bare Pd(111), ordered monolayer of the carboxylic acid C7H6O2 (R-COOH → RCOO* + ½ H2, R = phenyl), 3.81 molecules per nm², 2 per cell by rev-vdW-DF2 (remark: r2SCAN+rVV10's magnetism here may be an artefact) => mean number of bonds to the surface 2 per molecule, mean bond length from the molecule's O to the surface's Pd 2.09 Å
bare Ir(111), ordered monolayer of the phosphonic acid C12H11O3P (R-PO(OH)2 → RPO3H* + ½ H2, R = biphenyl-4-yl), 3.93 molecules per nm², 2 per cell by rev-vdW-DF2 => mean number of bonds to the surface 2 per molecule, mean bond length from the molecule's O to the surface's Ir 2.16 Å
uncoated NiAl(110) substrate, ordered monolayer of the sulfonic acid C6H6O3S (R-SO3H → RSO3* + ½ H2, R = phenyl), molecular coverage 3.46 nm⁻², 2 per periodic cell by rev-vdW-DF2 => mean number of bonds to the surface 2 per molecule, mean bond length from the molecule's O to the surface's Al 1.92 Å
uncoated MgO(100) substrate, ordered monolayer of the amine C6H7N (R-NH2 → RNH2*, R = phenyl), molecular coverage 4.55 nm⁻², 2 per periodic cell by rev-vdW-DF2 (remark: not every molecule is bonded to the surface) => mean number of bonds to the surface 0.5 per molecule, bond length from the molecule's N to the surface's Mg 2.39 Å